HgSi$_2$O$_4$ (Imma) by r²SCAN => least vertical distance from the holes' band to the next, near its edge 2.62 eV, electrons' least distance to the next band, among the states near their edge 0.89 eV